First-principles data

When rock-salt SnSe (Fm-3m) is calculated with r2SCAN+rVV10, the mean Sn Bader volume is 23.6 Å³ and the mean Se Bader volume is 30.0 Å³. We ran r2SCAN on Sc₂CSe (P6₃/mmc) and found that its mean Sc Bader volume is 10.1 Å³, its mean C Bader volume is 18.9 Å³ and its mean Se Bader volume is 26.5 Å³. When C₁₆H₆Cl₁₄Si₂ (P-1) is calculated with r2SCAN+rVV10, the mean Si Bader volume is 4.5 Å³, the mean C Bader volume is 9.3 Å³, the mean H Bader volume is 6.2 Å³ and the mean Cl Bader volume is 30.9 Å³. When NaTl₂PbBr₅ (Cmc2₁) is calculated with r2SCAN+rVV10, the mean Na Bader volume is 9.8 Å³, the mean Tl Bader volume is 32.3 Å³, the mean Pb Bader volume is 25.6 Å³ and the mean Br Bader volume is 38.7 Å³. When PrRu₂B₂ (Fddd) is calculated with r2SCAN, the mean Pr Bader volume is 19.4 Å³, the mean Ru Bader volume is 17.6 Å³ and the mean B Bader volume is 10.0 Å³. We ran r2SCAN on Cu₃Ag₁₇ (P1) and found that its mean Cu Bader volume is 13.4 Å³ and its mean Ag Bader volume is 17.0 Å³. We ran r2SCAN on TiV₂Cu (P4mm) and found that its mean Ti Bader volume is 11.6 Å³, its mean V Bader volume is 14.0 Å³ and its mean Cu Bader volume is 16.8 Å³. We ran r2SCAN on ScMgIn (P-62m) and found that its mean Sc Bader volume is 14.6 Å³, its mean Mg Bader volume is 7.6 Å³ and its mean In Bader volume is 46.2 Å³.